First-principles data

Formula; Symmetry; Case; Method; Remark; Result
ruthenium monosilicide; Pm3̄m; Sn diffusing by the vacancy mechanism, starting from Sn on Ru's site and a vacancy of Ru, whose lowest pair has Sn moved to Si's site, rich limits set by the pure elements or spontaneous vacancies, ignoring other compounds; PBEsol on r2SCAN geometries; "the same calculation in r2SCAN missed its lab check; may not be converged with the cell's size; an upper bound; diffusion in real samples may be far faster"; "Ea for diffusion, equilibrium cv, Ru-rich 4.45 eV; Ea for diffusion, equilibrium cv, Si-rich 3.53 eV"
Cl transfer to the surface (SiH₃Cl* → SiH₃* + Cl*) on the Si-terminated CoSi₂(111) slab with a preadsorbed Co layer of 5.4 atoms nm⁻²; -; 1.12 nm² cell; harmonic transition-state theory on rev-vdW-DF2; "this method missed its lab check on clean surfaces' barriers; the barrier may be too low, as DFT didn't follow the whole path"; "base-10 logarithm of the per-site reverse rate constant in s⁻¹ at 300 °C and unit coverages 3.6; reactive sticking coefficient at 300 °C (log10) 0.0"
tantalum phosphide; I4₁md; isolated [100] wire in vacuum, 1.2 nm in diameter,, 24 atoms per repeat, as Ta12P12, 300 K, current along the wire; PBEsol on rescaled r2SCAN geometries; "not checked against measurements; functionals differ widely on its moments; another spin state competes"; ballistic electrical conductance for a chemical potential shift of -0.2 eV 4.03 G₀
the gas-phase protolysis RhF6 + CH3CH(CH3)OH → Rh(CH3CH(CH3)O)F5 + HF; -; -; r2SCAN-D4//ωB97X-D3(BJ); "the same calculation in ωB97M-V missed its lab check on transition metals' reaction enthalpies; spin-contaminated; a ground state's spin is unsure; a species has a lower, rearranged form"; ΔrH(298 K) -67.1 kJ/mol
missing O atom near the interface of amorphous La₂O₃ with amorphous SiO₂; -; 1.2 Å into the amorphous SiO2 from interface 1, total charge 0, reaction: Si-Si + HF → Si-F + H-Si; r2SCAN + transition-state theory with a kT/h prefactor; "one path at one site in one model; may include a change elsewhere in the stack; the products have a lower arrangement; not checked against measurements"; "common logarithm of the zero-point-corrected back-reaction rate in s⁻¹ at 125 °C -20.0; common logarithm of the zero-point-corrected back-reaction rate in s⁻¹ at 400 °C -6.3"
Si(110)–SiO₂ interface; -; "O atom (bonded to 2 Si at 1.61 to 1.64 Å with an angle of 149°; 2.4 Å from the defect's centre; 0.4 Å into the amorphous SiO2 from the interface) at interstitial H (charge +1; 0.6 Å into the Si from the interface) in a stack"; HSE06; one small model of the interface; ground-state O partial charge from intrinsic atomic orbitals -0.90 e
bare Si(100), with buckled dimers (p(2×2)); -; one impact of a neutral 25 eV Ar atom, incident at 55° from the normal, on a line that passes 0.80 Å from Si at the top and 1.31 Å from Si 1.4 Å below the top, slab at 0 K, depths below the host's highest atom, negative above it; r2SCAN molecular dynamics; one trajectory, not a mean; "change in potential energy ΔU at t = 1.2 fs -0.02 eV; change in potential energy ΔU at t = 7.1 fs 0.16 eV; change in potential energy ΔU at t = 13.1 fs 1.02 eV; change in potential energy ΔU at t = 19.2 fs 3.23 eV; change in potential energy ΔU at t = 26 fs 6.99 eV; change in potential energy ΔU at t = 34.2 fs 3.79 eV"
MgO; Fm-3m; N on O's site next to N on O's site, charge +1, spin 1/2, about D2h symmetry, nucleus: O with 6 Mg at 1.95 to 2.14 Å, 3.16 Å from the atom with the most spin, mean of 4 alike; HSE06; this charge is never the stable one; "isotropic hyperfine parameter a for ¹⁷O 0.68 MHz; A_dip(¹⁷O) (A∥ = A_iso + 2A_dip) -0.13 MHz; e²qQ/h for ¹⁷O 0.58 MHz; quadrupolar asymmetry parameter ηQ 0.53; N↑ − N↓ in the atom's Voronoi cell -0.001 electrons"
zinc-blende gallium arsenide; F4̄3m; Bᵢ, charge +1; HSE06 (partly with r2SCAN force constants) + T-matrix; "not checked against measurements; the defect's scattering is probably a little low; a charged defect's resonance can depend on the cell's size; from a small supercell, whose images affect the defect strongly"; lowest frequency of resonant phonon scattering, identified from phase shifts, sharp or broad 1.8 THz
the reaction 5 MoCl5(g) + 37/4 SiH2Cl2(g) → Mo5Si3(s) + 25/4 SiCl4(g) + 37/2 HCl(g); -; -; ωB97M-V with measured sublimation enthalpies and rev-vdW-DF2's formation energy of the solid; this method missed its lab check; reaction enthalpy at 298 K -14.39 eV
Si–O bond cleavage in SiF₃-OSiH₃ (a cluster model of SiO₂) by H₃PO₄ in aqueous solution; -; 4 further explicit waters, etchant at 1 mol/L, associative path; ωB97M-V/SMD//B3LYP-D4; this method missed its lab check; "electronic energy of the entrance-channel complex relative to the separated-reactant asymptote -39.5 kJ/mol; ΔE_elec of TS1 (Si-O formation) vs. separated reactants -38.2 kJ/mol; electronic energy of intermediate 1 (adduct) referenced to the infinitely separated reactants -55.2 kJ/mol; electronic energy of transition state 2, where the silicon–oxygen bond forms, relative to infinitely separated reactants -35.8 kJ/mol; electronic energy ΔE of intermediate 2 (adduct) referenced to the free reactants -65.8 kJ/mol; electronic energy of the hydrogen-transfer transition state (TS3) referenced to the infinitely separated reactants -52.9 kJ/mol"
aminated monoclinic HfO₂(001) (bridging NH₂: 3.8 nm⁻², bridging OH: 3.8 nm⁻²); -; "C atom (in C7H5CoO2; bonded to H, 2 C and Co; one of 5 alike) of reacted CoCp(CO)2 (turned into C7H7CoNO2 (with NH2 from the slab, on Hf)), coverage 0.95 per nm²"; r2SCAN on r2SCAN+rVV10 geometries; "the surface is metastable, as it has a lower form; other products may be lower"; "C Bader charge (ground state) -0.03 e; range (max − min) of C 1s shifts over like atoms in the initial-state approximation 0.28 eV"